Simulation summary

cyclo[CH(SiI₂)CHCHCHCH]* -> (Cp)* + SiI₂* on Si-terminated CoSi₂(111) was studied in rev-vdW-DF2 (remark: not checked against measurements), where its reaction energy with each species adsorbed separately equals -0.01 eV.

The reaction [C5H7O2]* + HfCl4 → Cl* + [C5H7O2]HfCl3* at a full inhibitor layer of acetylacetone (enol) (bound by Hacac + OH* → C5H7O2* + H2O; 3.1 per nm²) on amorphous Ta2O5 with 4.7 OH per nm² (1.27 nm² cell) was studied in r2SCAN+rVV10 (remark: not checked against measurements; in the adsorbed product the ligand only bridges to the surface; one patch of a glass that a learned potential made; the slab has a lower form), where its reaction energy with the products still adsorbed, referenced to the separated reactants equals -1.22 eV.

the reaction Ru(CH2CHCHCH2)(PhEt)* + O* → Ru(CH2CHCHCH2)* + cyclo[C(CH2CH3)CH(O)CHCHCHCH]* on Ru(10-11) (PhEt: ethylbenzene) was studied in RPBE//rev-vdW-DF2 (remark: this method puts whole depositions too far uphill), where its reaction energy with each species adsorbed separately equals 0.87 eV.

Within optB88-vdW//r2SCAN+rVV10, the reaction Mo(CO)6 → Mo(CO)5* + CO at a full inhibitor layer of butyltrihydroxysilane (bound by Si(nBu)(OH)3 + H* → SiC4H11O2* + H2O; 2.8 per nm²), less one molecule per cell, on a-SiO₂ with a surface OH coverage of 4.1 per nm² (supercell area of 1.45 nm²) (remark: not checked against measurements; one patch of a glass that a learned potential made; the separated products may be too high; the slab has a lower form) is found to have an E(separated products) − E(separated reactants) of 0.29 eV.

Within RPBE//rev-vdW-DF2, surface decomposition of H₂O* to OH* + H* on the Si termination of tetragonal-phase WSi₂(112) (remark: not checked against measurements) is found to have a reaction energy with each species adsorbed separately of -1.53 eV.

the elementary step CH₃I* → CH₃* + I* at the N/Ti-terminated (100) surface of TiN was studied in r2SCAN+rVV10//rev-vdW-DF2 (remark: not checked against measurements), where its reaction energy with each species adsorbed separately equals -1.76 eV.

scission of surface-bound CHNH into surface-bound CH and NH on Mo(110) was studied in RPBE//rev-vdW-DF2 (remark: not checked against measurements), where its reaction energy with each species adsorbed separately equals -1.11 eV.

the elementary step CH₃CNCH₂* → CH₂CNCH₂* + H* at the Al/Rh-terminated (110) surface of RhAl was studied in rev-vdW-DF2 (remark: not checked against measurements), where its reaction energy with each species adsorbed separately equals -0.17 eV.